* Al(CH3)F2(a) → Al(CH3)F(a) + F(a) on the Mo(110) facet: r2SCAN+rVV10//rev-vdW-DF2 (remark: the same calculation in rev-vdW-DF2 missed its lab check) transition-state energy relative to the adsorbed reactant 0.57 eV, saddle-point energy with respect to the gaseous reactant -1.58 eV
* the reaction HCl* → Cl* + H* on Ir(111) precovered with 5.8 O per nm², 1.03 nm² cell: optB88-vdW//rev-vdW-DF2 (remark: the same calculation in rev-vdW-DF2 missed its lab check on clean surfaces' barriers; an adsorbed state may be short-lived) transition-state energy relative to the adsorbed reactant 0.22 eV